Compound	Case	Functional	Remark	¹⁷O quadrupole coupling constant (C_Q) [MHz]	EFG tensor asymmetry
a-InGaZnO4 (cooling rate 3 K/ps)	O atom (bonded to 2 In and 1 Ga; 3.09 Å from the defect) at an O vacancy holding one H (charge +1; as H on metal; the missing O was bonded to 3 Ga; nearest metals Ga at 1.6 Å, Ga at 2.1 Å, Ga at 2.7 Å, Ga at 2.8 Å and In at 3.3 Å)	DFT-r2SCAN	such values missed their lab check; a learned potential made the glass; includes a lasting rearrangement of the glass	-5.70	0.47